Simulation summary

Q: What does optB88-vdW//rev-vdW-DF2 give for the Ir(100) surface reaction Ir(cod)* → Ir(cyclo[CCH2CH2CHCHCH2CH2CH])* + H* (cod: 1,5-cyclooctadiene) (remark: the same calculation in rev-vdW-DF2 missed its lab check)?
A: The E_a from the adsorbed reactant is 0.70 eV.